Calculated properties

According to PET-OMat-S+D3(BJ) (machine-learned potential), Ge substituting for In (site 1 of 2) in γ-InSe (space group R3m) (1 in 14) has an energy of substitution of 1.04 eV.

According to LDA, Br_{Se} (site 5 of 5) in ordered NbS0.75Se1.25 (space group #156) (1/15 substitution) (remark: doubtful: it includes the strain energy of another functional's geometry) has an energy of substitution of -0.75 eV.

At the PET-OMat-S (machine-learned potential) level, Lu_{Sc} in ScSbO4 (space group #82) (1/8 substitution) shows an energy of substitution of -0.37 eV.

At the PBE level, Ca_{Ba} in Ti2SrBaO6 (space group #8) (1/4 substitution) (remark: doubtful: it includes the strain energy of another functional's geometry) shows an energy of substitution of 0.00 eV.

At the r2SCAN level, Hf substituting for Ta in TaSi2 (space group P3112) (1 in 9) shows an energy of substitution of -0.12 eV.

According to PBEsol+D3(BJ), Si_{Al} in 3R-AlCuO2 (1/7 substitution) (remark: doubtful: it includes the strain energy of another functional's geometry) has an energy of substitution of 2.56 eV.

At the r2SCAN level, Se_{As} (site 1 of 3) in ordered InP0.25As0.75 (space group #160) (1/12 substitution) (remark: doubtful) shows an energy of substitution of 0.09 eV.

According to r²SCAN+rVV10, Cd substituting for Ga in InGaAsSb (space group R3m) (1 in 7) (remark: doubtful: it includes the strain energy of another functional's geometry) has an energy of substitution of 0.01 eV.

At the SCAN level, Fe_{Al} in CsCl-type AlIr (1/16 substitution) (remark: doubtful: it includes the strain energy of another functional's geometry) shows an energy of substitution of 1.89 eV.

At the SevenNet-l3i5 (machine-learned potential) level, N_{O} in ThO2 (space group #139) ((001)-oriented, in-plane biaxial strain of -2%, 1 of 16 sites doped) shows an energy of substitution of 5.42 eV.

At the PBEsol level, Zr_{Sc} (site 3 of 3) in InZn2Sc3O8 (space group #8) (1/6 substitution) shows an energy of substitution of 1.45 eV.

At the PBEsol level, a substitutional vanadium impurity at the titanium site (site 3 of 3) in Al9Nb3Ti4 (space group #123) (1/8 substitution) shows an energy of substitution of 0.71 eV.

According to PBEsol, Hf_{Ti} in TiSi (space group #65) (1/16 substitution) has an energy of substitution of 0.32 eV.

According to PBE+D3, Ge_{P} (next to 4 Si) in CuSi2P3 (space group #156) (1/12 substitution) (remark: doubtful: it includes the strain energy of another functional's geometry) has an energy of substitution of -0.13 eV.

According to SevenNet-0 (machine-learned potential), O_{N} (next to 4 Hf and 2 Ti) in TiHfN (space group #65) (1/8 substitution) has an energy of substitution of -0.81 eV.

At the PBE level, O_{N} (site 4 of 4) in Hf3Pb3N8 (space group #44) (1/16 substitution) shows an energy of substitution of -3.45 eV.